Calculated properties

An Al atom occupying a Ge lattice site (4-fold site) in Ca₂Cu₄PtGe₃ in C222, no. 21 (1 in 9) was studied in DFT (r2SCAN), where its density of states within about 0.4 eV of the Fermi level equals 0.375 states/eV per atom.